Computed values

formula; space group; system; functional; remark; result
α-cristobalite SiO2(101) with 4.9 single silanols per nm²; -; "surface O atom (bonded to H and Si, and to La of the adsorbate; 0.1 Å above the adsorbate-free surface's top heavy atom) beside intact adsorbed La(iPrCp)3, coverage 0.61 per nm²"; r²SCAN on r²SCAN+rVV10 geometries; -; "Bader charge on O in the ground state -1.49 e; Bader charge of O with the core hole (hole charge included) -0.93 e"
amorphous HfO₂ with 6.7 OH groups/nm²; -; "O atom (in C5HF6O2; bonded to C; accepting an H bond from O) of reacted hexafluoroacetylacetone (enol) (split into C5HF6O2 (on Hf) and H (on O)), coverage 0.84 per nm²"; r²SCAN on r²SCAN+rVV10 geometries; "one small patch, and a learned potential made the glass; other products may be lower"; "Bader charge on O in the ground state -1.19 e; Bader charge of O with the core hole (hole charge included) -0.72 e; Bader electrons gained by the adsorbate upon core-hole creation (overestimates the charge transfer) 0.15"
InGaZnO₄; P2/m, No. 10; magnesium–tungsten defect pair (Mg_Zn–W_In), Ga and Zn ordered in rows, charge +3, on the In site with 6 O at 2.15 to 2.21 Å, atom: O with 1 W at 1.88 Å, 1 Mg at 2.09 Å and 1 In at 2.32 Å, 1.9 Å from the defect; r²SCAN; -; "ground-state Bader charge of O -1.22 e; defect-induced change in the Bader charge on oxygen 0.06 e"
rutile SnO₂; -; nitrogen–zinc defect pair (N_O–Zn_Sn), charge +3; r²SCAN; -; "Bader partial charge q on one oxygen atom lying 1.9 Å from the defect center -0.70 e; Bader partial charge q on one oxygen atom lying 2.0 Å from the defect center -0.70 e; Bader partial charge q on one oxygen atom lying 2.1 Å from the defect center -1.25 e; Bader partial charge q on one oxygen atom lying 2.2 Å from the defect center -1.25 e; Bader partial charge q on one oxygen atom lying 2.6 Å from the defect center -1.25 e; Bader partial charge q on one tin atom lying 3.0 Å from the defect center 2.50 e"
β-Ga₂O₃; -; hydrogen–oxygen defect pair (Hᵢ–Oᵢ), charge -1, atom: O with 1 H at 0.99 Å, 3 Ga at 1.90 to 2.14 Å and 4 O at 2.29 to 2.39 Å, part of the defect; r²SCAN; -; ground-state Bader charge of O -1.37 e
amorphous Al2O3 with 7.2 OH per nm²; -; "surface O atom (bonded to H and 2 Al; donating an H bond to O; 1.3 Å below the surface's top heavy atom)"; r²SCAN on r²SCAN+rVV10 geometries; "one small patch, and a learned potential made the glass; the surface is metastable, as it has a lower form"; "Bader charge on O in the ground state -1.51 e; Bader charge of O with the core hole (hole charge included) -0.91 e"
CaF₂; Fm-3m, No. 225; oxygen–oxygen defect pair (O_F–O_F), charge 0, atom: O with 1 O at 1.54 Å and 4 Ca at 2.26 to 2.66 Å, part of the defect; r²SCAN; -; ground-state Bader charge of O -0.79 e
hydroxylated wurtzite ZnO(0001), with 5.6 bridging OH per nm²; -; "O atom (in C2H5O; bonded to C, and to Zn of the surface; accepting 2 H bonds from O) of reacted EtOH (split into C2H5O (on Zn) and H (on O)), coverage 0.92 per nm²"; r²SCAN on r²SCAN+rVV10 geometries; "the slab has an unscreened polarization field; other products may be lower"; "Bader charge on O in the ground state -1.23 e; Bader charge of O with the core hole (hole charge included) -0.73 e; Bader electrons gained by the adsorbate upon core-hole creation (overestimates the charge transfer) 0.27"
bare monoclinic-phase ZrO₂ (-111) substrate; -; "surface O atom (bonded to H and 2 Zr; 0.1 Å above the adsorbate-free surface's top heavy atom) beside reacted H2S (split into SH (on Zr) and H (on O)), coverage 0.75 per nm²"; r²SCAN on r²SCAN+rVV10 geometries; other products may be lower; "Bader charge on O in the ground state -1.33 e; Bader charge of O with the core hole (hole charge included) -0.84 e"
clean Mo(110); -; O atom (bonded to C, and to 2 Mo of the surface) of intact adsorbed HCOOH, coverage 0.89 per nm²; r²SCAN on r²SCAN+rVV10 geometries; -; "Bader charge on O in the ground state -1.17 e; Bader charge of O with the core hole (hole charge included) -0.76 e; Bader electrons gained by the adsorbate upon core-hole creation (overestimates the charge transfer) 0.60"
(111) surface of TiN with a full oxygen overlayer where the next nitrogen layer would lie and hydrogen on every third oxygen atom; -; O atom (bonded to 3 Ti of the surface) of adsorbed atomic O, coverage 1.08 per nm²; r²SCAN on r²SCAN+rVV10 geometries; "an idealized termination; a bond of the surface opens"; "Bader charge on O in the ground state -1.22 e; Bader charge of O with the core hole (hole charge included) -0.78 e; Bader electrons gained by the adsorbate upon core-hole creation (overestimates the charge transfer) 0.57"
clean Cu(111); -; "O atom (bonded to Ru, and to 3 Cu of the surface; one of 3 alike) of intact adsorbed RuO4, coverage 1.14 per nm²"; r²SCAN on r²SCAN+rVV10 geometries; -; "Bader charge on O in the ground state -0.97 e; Bader charge of O with the core hole (hole charge included) -0.70 e; Bader electrons gained by the adsorbate upon core-hole creation (overestimates the charge transfer) 0.79"
Ni₃Si; Pm-3m, No. 221; O at a vacancy trap on the Si sublattice, O next to 4 Ni; r²SCAN; -; "partial charge on oxygen from Bader analysis -0.94 e; Bader atomic volume of oxygen 9.0 Å^3"
(2×2)-O_hcp/Ru(0001) at θ_O = 0.25; -; "surface O atom (bonded to 3 Ru, and to Sn of the adsorbate; level with the adsorbate-free surface's top heavy atom) beside reacted SnCl4 (split into Cl3Sn (on O and Ru) and Cl (on Ru)), coverage 0.99 per nm²"; r²SCAN on r²SCAN+rVV10 geometries; other products may be lower; "Bader charge on O in the ground state -1.08 e; Bader charge of O with the core hole (hole charge included) -0.75 e"
clean W(110); -; O atom (bonded to 3 W of the surface) of reacted acetic acid (split into C2H4O (on W) and O (on W)), coverage 0.88 per nm²; r²SCAN on r²SCAN+rVV10 geometries; other products may be lower; "Bader charge on O in the ground state -1.15 e; Bader charge of O with the core hole (hole charge included) -0.78 e; Bader electrons gained by the adsorbate upon core-hole creation (overestimates the charge transfer) 0.67"